1. NbTaNa2O6 (R3, no. 146): DFT (r2SCAN) (remark: doubtful) hole mass (harmonic mean over directions) 4.366 m_e
2. InB2P3 (R3, no. 146): DFT (r2SCAN) hole mass (harmonic mean over directions) 0.339 m_e
3. NbTaY3La3O14 (P1, no. 1): SCAN hole mass (harmonic mean over directions) 1.929 m_e
4. Sb2SeTe2, 2D slab, uniaxially strained by +0.75% along a shortest lattice vector: DFT (PBEsol) (remark: doubtful) hole mass (harmonic mean over directions) 0.608 m_e
5. SnSi11 (Cm, no. 8), uniaxial [001] strain of -2.25%, laterally clamped: DFT-LDA hole mass (harmonic mean over directions) 0.212 m_e
6. AlGa2N3 (P-3m1, no. 164), under 8 GPa: DFT (r2SCAN) (remark: doubtful) hole mass (harmonic mean over directions) 0.729 m_e
7. InAlScGaN4 (Cm, no. 8): GLLB-SC (remark: doubtful) hole mass (harmonic mean over directions) 0.690 m_e
8. Cd2STe (P-4m2, no. 115): DFT (PBE) hole mass (harmonic mean over directions) 0.159 m_e
9. alpha-silicon nitride, (0001) plane strained biaxially by +1%: DFT (PBEsol) hole mass (harmonic mean over directions) 1.326 m_e
10. BaCO3 (Pnma): DFT (PBE) hole mass (harmonic mean over directions) 2.250 m_e
11. TiZrSn2O6 (P4mm, no. 99): revTPSS hole mass (harmonic mean over directions) 0.434 m_e
12. LuSi2NbO8 (I-4m2, no. 119): SCAN (remark: doubtful) hole mass (harmonic mean over directions) 3.003 m_e
13. Bi2RbCsF8 (P2/m, no. 10), (010) plane strained biaxially by -0.5%: DFT (PBEsol) (remark: doubtful) hole mass (harmonic mean over directions) 2.000 m_e
14. SnHfO4 (Pnc2, no. 30): DFT (r2SCAN) (remark: doubtful) hole mass (harmonic mean over directions) 2.456 m_e
15. Zn2CdS2Te (Imm2, no. 44), fixed MgZn2S2Te cell: DFT (PBEsol) hole mass (harmonic mean over directions) 0.493 m_e
16. ScLa5O9 (P3m1, no. 156): DFT (PBE) (remark: doubtful) hole mass (harmonic mean over directions) 5.896 m_e